an isolated pair of neutral Cl and Lu atoms (lowest electronic state found, head-on collision, by centre-of-mass energy) was studied in scalar-relativistic CCSD(T) (remark: not checked against measurements), where its distance of closest approach at 1 eV equals 1.738 Å, its distance of closest approach at 3 eV equals 1.682 Å, its distance of closest approach at 10 eV equals 1.546 Å, its distance of closest approach at 30 eV equals 1.337 Å, its distance of closest approach at 300 eV equals 0.816 Å and its distance of closest approach at 1000 eV equals 0.581 Å.

Within GGA-PBEsol, wurtzite Al0.75Sc0.25N co-doped with Zn (4.17% of cation sites) and Si (4.17% of cation sites) (zero external stress, random alloy modelled by one Al32Sc12Si2Zn2N48 SQS, no domain walls) (remark: the same calculation in r2SCAN+rVV10 missed its lab check) is found to have a piezoelectric coefficient d33 of 17.5 pm/V, a piezoelectric coefficient d31 of -6.5 pm/V, a piezoelectric coefficient d15 of -3.1 pm/V and a d33,f of a substrate-clamped film along the c axis of 10.18 pm/V.

the gas-phase dissociation Se(SiH3)⁻ → Se + SiH3⁻ was studied in ωB97M-V//ωB97X-D3(BJ) (remark: not checked against measurements), where its E_diss at 0 K equals 4.34 eV.

polar orthorhombic (Pca21) HfO2 (stress-free, single domain, axis 1 the long one and 3 along the polarization as counted from fluorite) was studied in HSE (remark: not checked against measurements), where its piezoelectric tensor element e33 equals -1.30 C/m², its piezoelectric tensor element e31 equals -1.84 C/m², its piezoelectric tensor element e32 equals -1.40 C/m², its piezoelectric tensor element e15 equals -0.30 C/m² and its piezoelectric tensor element e24 equals 0.54 C/m².

Ba substituting for In in zinc-blende InP (F-43m, no. 216) was studied in r2SCAN+rVV10, where its Bader charge on Ba for defect charge state q = +1 equals 1.36 e, its Bader charge on Ba for defect charge state q = 0 equals 1.31 e and its Bader charge on Ba for defect charge state q = -1 equals 1.30 e.

Within HSE06+D3(BJ)//r2SCAN+rVV10, a cluster of 6 Ta atoms on the bare (0001) surface of α-Al2O3 (adsorption only, no surface reaction) (remark: the same calculation in r2SCAN+rVV10 missed its lab check; the program warned about an electronic state; the flat form isn't level) is found to have an energy of the heaped or upright form less the flat-lying form of 0.55 eV.

An As atom (bonded to 4 Mo of the surface) of reacted AsH3 (split into As (on Mo) and 3 × H (on Mo)) on bare Mo(110) (coverage 0.89 per nm²) was studied in PBEsol ΔSCF on r2SCAN+rVV10 geometries (remark: its lab check passed, but had no case like this; its calibration, in a metal, may not carry over; other products may be lower), where its As 3d5/2 binding energy (referenced to the Fermi level, calibrated to one measured line) equals 40.29 eV.

Within PBEsol with a finer k-mesh on r2SCAN+rVV10 geometries, a short-circuited SrRuO3/PbTiO3/SrRuO3 (001) capacitor with a tetragonal P4mm film and RuO2-terminated electrodes (17 cation planes thick, ending in PbO, cubic perovskite SrRuO3 strained to fit the film, abrupt single-domain model, with Ba in place of all the outermost cations at its top interface, polarized toward the top interface) (remark: the same calculation in HSE06 missed its lab check; carriers spilled into the film in r2SCAN+rVV10, so barriers and fields reflect a pinned band edge, not the interface) is found to have a Schottky barrier for electrons ΦBn (P away from the contact) of 0.87 eV, a conduction-band offset from the electrode Fermi level (P toward the interface) of -0.20 eV, an EF − EV at the interface that the polarisation points away from of 0.72 eV and a φBp at the interface where P points from the film into the electrode of 1.78 eV.

Within ωB97M-V//ωB97X-D3(BJ), the gas-phase dissociative electron attachment e⁻ + Ir(acac)(C4H6) → Ir(C4H6) + acac⁻ (acac: acetylacetonato, ligand: butadiene) (remark: not checked against measurements) is found to have a thermodynamic threshold (T = 0 K) of 2.48 eV.

An In atom (bonded to 5 O and 1 H; to 5 O without the defect; 1.83 Å from the defect) at interstitial H (charge -1; as H on metal; nearest metals Zn at 1.8 Å, In at 1.8 Å, Zn at 3.0 Å, Ga at 3.0 Å and In at 3.0 Å) in amorphous 2:1:2 indium-gallium-zinc oxide was studied in HSE06 on r2SCAN geometries (remark: such values missed their lab check, which had only other elements; a learned potential made the glass; usually not the lowest form at this charge; includes a lasting rearrangement of the glass), where its indium-115 quadrupolar coupling C_Q equals 224 MHz.

Within r2SCAN+rVV10, La- and H-doped o-ZrO2 (Pca2₁), La on 6.25% of cation sites and H on 3.12% of anion sites (stress-free, Zr30La2O62H2 SQS supercell, one configuration) (remark: not checked against measurements) is found to have an a lattice parameter of 5.295 Å, a b-axis length of 5.090 Å and a lattice constant c of 5.121 Å.

Within ωB97X-D3(BJ), gaseous PCl2Br (name: bromodichlorophosphine) is found to have a ZPE correction of 0.128 eV.

Within LAK on r2SCAN geometries, an In atom (bonded to 5 O at 2.11 to 2.22 Å) in amorphous 5:1:3 indium-gallium-zinc oxide (quenched structure 1, no defects) (remark: such values missed their lab check, which had only other elements; a learned potential made the glass) is found to have an indium-115 quadrupolar coupling C_Q of 179 MHz.

a vacuum-separated ZrO2 (001) slab containing 8 cation layers and constructed from the monoclinic structure (space group P21/c) (2 H2O adsorbed on each surface per 27 Å² cell) was studied in r2SCAN+rVV10 (remark: not checked against measurements), where its average bond length d_avg between surface H2O and its 1 coordinating cation equals 2.38 Å and its average Bader charge on surface H2O species coordinated to 1 metal atom equals 0.01 e.

Within TASK, a V_O complex with 2 N replacing 2 neighboring O, near the a-HfO2/a-In3GaZn2O8 interface (within non-crystalline HfO2, 0.1 Å from interface no. 1) (remark: one site in one model; one charge is only metastable; the glass itself may hold the carrier; the defect moves or rebonds away from this site; includes a wider rearrangement of the stack; the same calculation in HSE06 missed its lab check) is found to have a +1/0 CTL referenced to the VBM of amorphous In3GaZn2O8 of -0.21 eV.

Within optB88-vdW//rev-vdW-DF2, the CH3N(CH2)CH3 adsorbate on Ir(111) (remark: the same calculation in rev-vdW-DF2 missed its lab check) is found to have a ΔEf (vs. CH4(g), NH3(g), H2(g)) of 1.39 eV.

the Pt(001)/P4mm-BaTiO3(001)/Pt(001) junction in short circuit (17 cation planes thick, ending in TiO2, fcc Pt strained to fit the film, abrupt single-domain model) was studied in TASK on r2SCAN+rVV10 geometries (remark: the same calculation in HSE06 missed its lab check; carriers spilled into the film in r2SCAN+rVV10, so barriers and fields reflect a pinned band edge, not the interface), where its Schottky barrier for electrons ΦBn (P away from the contact) equals 0.44 eV, its conduction-band offset from the electrode Fermi level (P toward the interface) equals -0.30 eV, its EF − EV at the interface that the polarisation points away from equals 2.17 eV and its φBp at the interface where P points from the film into the electrode equals 2.91 eV.

the reaction cyclo[CH(SiH3)CHCHCHCH]* → cyclo[CH(SiH2)CHCHCHCH]* + H* on Si/Ti-terminated C54-TiSi2(131) (axes a < b < c) was studied in r2SCAN+rVV10//rev-vdW-DF2 (remark: the same calculation in rev-vdW-DF2 missed its lab check), where its Ea from the adsorbed reactant equals 0.07 eV and its transition-state energy referenced to the vapor-phase reactant equals -2.41 eV.

Within r²SCAN, the Mn_Al–Mn_Al defect pair in Al (Fm-3m, no. 225) (108-site supercell, 2.86 Å apart, on lattice sites 2.82 Å apart, sharing 4 host neighbours, parallel moments) is found to have a μ(Mn) of 3.26 μ_B.

An N atom (bonded to 2 C, and to Si of the surface) of intact adsorbed pyridine on unpassivated silicon (100) in the p(2×2) tilted-dimer structure (adsorption density 0.85 nm⁻²) was studied in PBEsol ΔSCF on r2SCAN+rVV10 geometries (remark: not checked against measurements; less sure, as electrons probably drifted into a level that the hole pulls down), where its core-level N 1s binding-energy shift (relative to N bonded to 2 C in gaseous pyridine) equals 0.65 eV.

The reaction In* + 3 F* + 2 SiCl4(g) → In vacancy + InFCl2(g) + 2 SiFCl3(g) at a top In atom (originally bonded to 6 F) on InF3(01-12) (1.17 nm² cell) was studied in r2SCAN+rVV10 (remark: this method missed its lab check on which materials etch), where its overall reaction energy, normalised to the number of atoms removed equals 2.73 eV.

Within r2SCAN-D4//ωB97X-D3(BJ), gaseous IrOCl2 (name: dichlorooxoiridium) (remark: not checked against measurements) is found to have a vertical ionization potential of 9.54 eV, an adiabatic ionisation potential (AIP) of 9.46 eV, an adiabatic electron affinity (AEA) of 2.64 eV and a vertical detachment energy of the anion of 3.17 eV.

Within r²SCAN, a S vacancy defect adjacent to O substituting for S in zinc-blende ZnS (most stable configuration on the diffusion path) (remark: a rival form or path lies close; not checked against measurements) is found to have a minimum principal component of the elastic dipole tensor for q = 0 (positive = expansive) of -21.4 eV, an intermediate principal elastic dipole component, charge 0 (sign convention: positive = expansive) of -21.2 eV and a largest eigenvalue of the defect force-dipole tensor at charge 0 (positive when the defect expands the lattice) of -12.5 eV.

Within ωB97M-V//r2SCAN+rVV10, AlMe2Cl on the clean, unpassivated InAs(110) surface (molecularly adsorbed at 0.64 per nm²) (remark: the same calculation in r2SCAN+rVV10 missed its lab check; counts from the monomer, though the vapour can be largely dimers) is found to have an adsorption energy, defined as E(adsorbate/surface) − E(surface) − E(free adsorbate) of -1.66 eV.

Within ωB97M-V//PBE0-D3(BJ), the gas-phase reaction MoCl6 + NH3 → MoCl5(NH2) + HCl (remark: not checked against measurements; the barrier from the reactants' complex may be much higher) is found to have a one-step enthalpic barrier at 298 K, measured from the isolated reactants of 49.8 kJ mol⁻¹, an apparent Gibbs free energy barrier of the single step at 298 K and 1 bar, relative to infinitely separated reactants of 88 kJ mol⁻¹, an apparent Gibbs free energy barrier of the single step at 500 K and 1 bar, relative to infinitely separated reactants of 114 kJ mol⁻¹ and an apparent Gibbs free energy barrier of the single step at 700 K and 1 bar, relative to infinitely separated reactants of 140 kJ mol⁻¹.

LuZn2 (Imma) (r2SCAN structure, axes a < b < c) was studied in GGA-PBEsol, where its ⟨vF⟩ equals 5.97 ×10⁵ m/s.

Within DLPNO-CCSD(T)/CBS//B3LYP-D4 plus ωB97M-V/SMD solvation, the scission of the Si-N bond of SiF3-NH2 (a Si3N4 model cluster) by HF2⁻ in aqueous solution (3 additional explicit water molecules, 1 M etchant, associative mechanism) (remark: this method missed its lab check) is found to have a G_rel of TS4 (Si-N scission, H transfer, T = 25 °C, isolated reactants as zero) of -31.8 kJ mol⁻¹ and a free energy of the product complex with respect to the isolated reactants at 25 °C of -97.7 kJ mol⁻¹.

Within ωB97M-V//ωB97X-D3(BJ), gaseous SnMe3Cl (name: chlorotrimethyltin) (remark: not checked against measurements) is found to have a vertical ionization potential of 10.00 eV, an adiabatic ionisation potential (AIP) of 9.16 eV, an adiabatic electron affinity (AEA) of 0.16 eV and a vertical detachment energy of the anion of 1.92 eV.

AgBi6S9 (C2/m, no. 12) (r²SCAN meta-GGA geometry, axes labelled c, a, b from longest to shortest) was studied in LAK + Boltzmann transport with a constant mean free path (remark: not checked against measurements; without dispersion, so weakly bound layers or chains may lie too far apart), where its orbital MR (B ⊥ I, Bλ = 100 T nm, three-axis average) equals 3.6 %, its orbital MR (B ⊥ I, Bλ = 1000 T nm, three-axis average) equals 100 %, its longitudinal Lorentz-force magnetoresistance Δρ/ρ0 (three-axis mean, B × mean free path = 100 T nm) equals 4.2 % and its longitudinal Lorentz-force magnetoresistance Δρ/ρ0 (three-axis mean, B × mean free path = 1000 T nm) equals 48 %.

layered hexagonal Al0.67Sc0.33N doped with 16.7 cat% B, held flat (epitaxially strained to the (0001) plane of the wurtzite phase at -1% biaxial strain, single Al24Sc16B8N48 SQS) was studied in r2SCAN+rVV10 (remark: not checked against measurements), where its a lattice parameter equals 3.186 Å and its lattice constant c equals 4.792 Å.

Within rev-vdW-DF2 with HSE06 band edges, B substituting for Ga in zinc-blende GaSb (chemical potentials referenced to the elemental phases) (remark: an unsure finite-size correction; not checked against measurements) is found to have a ΔHf (EF = E_VBM + Eg/2) of 1.52 eV and a lowest-formation-energy charge state at midgap of 0.00 e.

Within r2SCAN+rVV10, a gain peak (mostly the antisymmetric deformation of CH3 bonded to N) in the infrared difference spectrum (after less before, reacting groups only, field normal to the surface, 20 cm-1 line width) of the step O-H* + SiMe3(NMe2) → O-SiMe2(NMe2)* + CH4 on amorphous SiO2 with 4.1 OH per nm² (1.5 nm² cell) (remark: not checked against measurements; one small patch, and a learned potential made the glass; noisy force constants; the product may have lower forms) is found to have an IR intensity gained per cell (single-line equivalent at equal height) of 7.3 km/mol.